{"formula": "LaHf4Se8", "sg": "R-3m", "xc": "r2SCAN+rVV10", "theoretical band gap with SOC [eV]": 0.00}